Crystal, Method, Remark, Defect formation energy at the boundary minus that of the same defect in bulk NiSi [eV]
diffusion of the pair of substitutional B and a vacancy on Si sites along the (101) twin boundary in MnP-type NiSi, PBEsol, not checked against measurements, -0.06